[HSE06 on r²SCAN+rVV10 geometries] substrate-free Hf0.5Zr0.5O2 film 3 cation layers thick, cut parallel to the (010) plane of the monoclinic P21/c crystal, Hf and Zr ordered on alternating planes, unpassivated (remark: not checked against measurements; it may have no barrier to the lower form; only metastable; the k-mesh can miss a band edge): bulk-referenced EA on the higher-vacuum-level side of the slab = 3.24 eV, electron affinity χ of the lower-E_vac face, referenced to the bulk conduction band minimum = 2.90 eV
[HSE06 on r²SCAN+rVV10 geometries] a free-standing (110) film of 8 cation layers cut from polar orthorhombic (Pca21) ZrO2, polar axis c, with 1 HF taken up on each face per 37 Å² cell (remark: not checked against measurements; sensitive to the arrangement of H; the k-mesh can miss a band edge): electron affinity (EA) based on the bulk conduction band edge, averaged over the top and bottom surfaces = 2.79 eV
[HSE06 on r²SCAN+rVV10 geometries] (111) slab in vacuum with 3 cation layers cleaved from bulk cubic HfO2 (space group P-43m), bare surfaces, constrained to its original symmetry (remark: not checked against measurements; keeps its phase only while its symmetry is held; the k-mesh can miss a band edge): bulk-referenced EA on the higher-vacuum-level side of the slab = 2.40 eV, electron affinity χ of the lower-E_vac face, referenced to the bulk conduction band minimum = 2.37 eV
[one-shot HSE06 on r²SCAN+rVV10 orbitals and geometries] a free-standing (100) film of 6 cation layers cut from cubic (fluorite, Fm-3m) CeO2, with 3 H2O taken up on each face per 29 Å² cell (remark: not checked against measurements; some molecules are loosely bound and turn easily; sensitive to the arrangement of H; one-shot gaps come out too wide in this compound; the k-mesh can miss a band edge): bulk-referenced EA on the higher-vacuum-level side of the slab = 3.10 eV, electron affinity χ of the lower-E_vac face, referenced to the bulk conduction band minimum = 2.82 eV